Calculated properties

A sheet of ordered WTe1.5S0.5 was studied in HSE06, where its calculated band gap E_g equals 1.7 eV.
Within PBEsol, the (110) surface of Ag2Cu2Al (space group I4mm) (6.3 Å film) is found to have a calculated band gap E_g of 0.0 eV.